{"compound": "BrKO3 (11-20) surface", "space_group": "R3m", "system": "11.8 Å film", "method": "HSE06 hybrid DFT", "calculated minimum vertical band gap [eV]": 5.614}
{"compound": "ordered Si0.5Ge0.125Sn0.375", "space_group": "P2", "system": "neutral germanium vacancy defect (VGe), 32-atom cell", "method": "AM05", "average DOS within approximately ±0.4 eV of the Fermi level [states/eV per atom]": 0.196}
{"compound": "AlAsGaN", "space_group": "P3m1", "system": "neutral arsenic vacancy defect (VAs) (next to 3 Al and 1 Ga), 32-atom cell, from the pure elements", "method": "r2SCAN meta-GGA", "formation energy E_f [eV]": 1.90}
{"compound": "As3Ca12N4P", "space_group": "Pm", "method": "GGA-PBEsol", "CBM effective mass [m₀]": 0.36}